Simulation summary

Compound, Space group, System, Functional, Remark, Result
ordered Sn0.25Ge0.125Si0.625, "Cmm2, no. 35", "neutral vacancy on the Ge sublattice, supercell size: 32 atoms, reference: pure elements", DFT (LDA), doubtful: it includes the strain energy of another functional's geometry, formation energy E_f 2.64 eV
ordered In0.5Ga0.5Se, "P3m1, no. 156", "ultrathin sheet, layer count 3", DFT (LDA), -, average electron effective mass 0.13 mₑ
SrAgCuGe2, "I-4m2, no. 119", -, DFT-r2SCAN, -, a 4.376 Å; c lattice constant 10.46 Å
orthorhombic CaZrO3, Pnma, "(001) surface, 5.6 Å film", DFT-HSE06, -, CBM depth below vacuum 1.81 eV
Ca2RhGeSn, C2/m, "(010) surface, 6.6 Å film", DFT-r2SCAN, -, DOS within ~0.2 eV of E_F 0.580 states/eV per atom
MnS2O6F2, "P-3, no. 147", "neutral vacancy on the O sublattice, supercell size: 33 atoms, reference: pure elements", optPBE-vdW, doubtful: it includes the strain energy of another functional's geometry, formation energy E_f 2.29 eV
(1 0 0) TlFeSe2 surface, "C2/m, no. 12", 10.3 Å thick, DFT-PBEsol, not the ground state; doubtful, DOS within ~0.2 eV of E_F 0.694 states/eV per atom
Hg8STe7, Fmm2, "V substituting for Hg (site 2 of 4), 1 in 16", MACE-MPA-0 (machine-learned potential), -, substitution energy 0.72 eV
BaSrAl4O8, P1, -, r²SCANh, -, calculated E_g 5.68 eV
IrCo7, R-3m, "(11-20) surface, 3.8 Å film", DFT-PBEsol, -, magnetic moment per atom 1.59 μB per atom
PtSnTe, Pca21, "(100) surface, 13.0 Å film", BEEF-vdW, doubtful: it includes the strain energy of another functional's geometry, γ_surf 0.79 J/m^2
In4HgTe3, "P2/c, no. 13", "neutral vacancy on the In sublattice (next to 1 Hg and 5 Te), supercell size: 32 atoms, reference: pure elements", GAM, doubtful: it includes the strain energy of another functional's geometry, formation energy E_f -0.42 eV
ordered In0.4Al0.6P0.4As0.6, "Cm, no. 8", "Hg substituting for Al (next to 1 As and 3 P), 1 out of 15", DFT-PBEsol, -, calculated largest energy gap near the Fermi level 1.116 eV; calculated gap between the highest occupied and lowest unoccupied levels 0.000 eV
(11-20) BaMgAgGa surface, "R3m, no. 160", 7.0 Å thick, DFT (LDA), -, E_vac − E_F 3.10 eV
VPtSe4, "C2/m, no. 12", -, HSE06+D3(BJ), -, calculated E_g 0.42 eV
WTe2, "P-6m2, no. 187", "ultrathin sheet, 1L", LDA+SOC, -, CBM depth below vacuum 4.00 eV